r2SCAN+SOC run on tetragonal Ag8Ge (I4/mmm) (remark: doubtful: it includes the strain energy of another functional's geometry) finished: formation energy = 0.06 eV per atom
WC run on monoclinic InZr3C (C2/m), neutral vacant zirconium site (15-fold site), 30-atom cell finished: density of states within about 0.4 eV of the Fermi level = 0.694 states/eV per atom
HSE06 run on Ta2NbAl2, (100) film, about 14 Å thick (on the ordered crystal's own axes), with In for the outermost Al finished: work function = 4.44 eV
MACE-MPA-0 (machine-learned potential) run on trigonal vanadium disilicide (VSi2) (P3_212), zirconium incorporated on the vanadium sublattice, 1 in 9 finished: substitution energy = 0.53 eV
r2SCAN run on tetragonal BiBaLi (P4/nmm), (100) slab, 7.5 Å film (remark: doubtful: it includes the strain energy of another functional's geometry) finished: surface energy = 0.58 J/m²
PBEsol run on Rb3Na6Sb2AsO12 (I222) finished: electron effective mass = 0.47 electron masses
HSE06 run on monoclinic Al5Cr (C2/c), manganese incorporated on the chromium sublattice, 1 in 6 finished: density of states within about 0.4 eV of the Fermi level = 0.403 states/eV per atom, spin polarisation near the Fermi level = -2.17 %, net spin moment of the cell = 20.07 μB, largest spin moment on one atom = 4.025 μB
r2SCAN run on rhombohedral Sn4Ni2Co (R-3m) finished: density of states within about 0.4 eV of the Fermi level = 0.539 states/eV per atom
SevenNet-l3i5+D3(BJ) (machine-learned potential) run on SrO4Cl2 (Ccce), sheet, 2 layers finished: cleavage energy = 0.39 J/m²
SevenNet-l3i5 (machine-learned potential) run on TiCu5 (F-43m) finished: volume = 12.9 Å³ per atom
rVV10 run on monoclinic VSCl (C2/m), two-dimensional crystal, 1 layer finished: formation energy = -1.16 eV per atom
GLLB-SC run on cubic ordered Sn0.5Si2.5N4 (F-43m) (remark: doubtful) finished: hole mass (harmonic mean over directions) = 1.024 m_e
LDA run on cubic Cu7Ge (Fm-3m) (remark: doubtful) finished: density of states within about 0.4 eV of the Fermi level = 0.308 states/eV per atom
r2SCAN run on trirutile V2WO6, (001) slab, 8.6 Å film finished: magnetic moment = 0.44 μB per atom
PET-OMat-S (machine-learned potential) run on Fe3Ni (R-3m), (0001) surface, 4.0 Å film finished: surface energy = 2.53 J/m²
sX-LDA run on rhombohedral LuNaSe2 (R-3m), (11-20) slab, 4.0 Å film finished: ionization energy = 6.23 eV
HSE06 run on tetragonal Fe4ZrSi2 (P4_2/mnm), (001) slab, 7.3 Å film finished: magnetic moment = 1.62 μB per atom
MS0 run on hexagonal Au3Pd (P6_3/mmc), (10-10) slab, 9.8 Å film finished: work function = 5.31 eV
optB88-vdW run on orthorhombic Ti4Zr3As4 (Immm) (remark: doubtful: it includes the strain energy of another functional's geometry) finished: formation energy = -0.87 eV per atom
TM run on rhombohedral ZnAu3 (R-3m) finished: density of states within about 0.4 eV of the Fermi level = 0.275 states/eV per atom
vdW-DF-cx run on SrLaGa2 (P-1) finished: density of states within about 0.4 eV of the Fermi level = 0.864 states/eV per atom
PET-OMat-S (machine-learned potential) run on orthorhombic Hg3CdS2SeTe (Amm2) finished: volume = 30.2 Å³ per atom
MS0 run on Pd4Se (P-421c) (remark: doubtful: it includes the strain energy of another functional's geometry) finished: formation energy = -0.15 eV per atom
r2SCAN run on tetragonal MnRb2Cl5Br (I4mm), neutral chlorine-on-bromine antisite defect, 36-atom cell, from the pure elements finished: formation energy = -0.35 eV
HISS run on Co2NiAl3 (P3m1), (11-20) surface, 8.1 Å film finished: density of states within about 0.2 eV of the Fermi level = 0.270 states/eV per atom, spin polarisation near the Fermi level = 24.96 %, largest spin moment on one atom = 1.945 μB
HSE06 run on tetragonal ordered In0.625Ga0.375Te (I4/mmm), neutral indium-on-tellurium antisite defect (next to 1 Ga and 5 In), 32-atom cell finished: density of states within about 0.4 eV of the Fermi level = 0.350 states/eV per atom
HSEsol run on trigonal ZrP2O6F2 (P-3m1), two-dimensional crystal, 2 layers finished: calculated smallest direct gap = 6.046 eV
HSE06+D3(BJ) run on monoclinic gallium diiodide (GaI2) (C2/m), zinc incorporated on the gallium sublattice, 1 in 8 finished: substitution energy = 0.97 eV
PBEsol run on tetragonal Cu2Au3Ge (P4/mmm), antimony incorporated on the germanium sublattice, 1 in 4 (remark: doubtful) finished: density of states within about 0.4 eV of the Fermi level = 0.341 states/eV per atom
PET-OMat-S (machine-learned potential) run on Co2Ag2Cu (C2/m) (remark: without LO-TO splitting) finished: highest zone-center phonon = 226 cm⁻¹
r2SCAN run on MgZrPdCu (F-43m), neutral Zr vacancy, 32-atom cell finished: mean outward shift of the defect site's first shell of neighbours = -0.143 Å, largest shift of a host atom = 0.846 Å
PBEsol run on SrZn3Ga9 (C2/m), Si substituting for Ga (site 1 of 5), 11.1% Si finished: lattice constant a = 5.120 Å, lattice constant b = 14.74 Å, lattice constant c = 6.661 Å, mean distance from the doped site to its 6 nearest neighbours = 2.667 Å, change in volume per atom = -1.507 %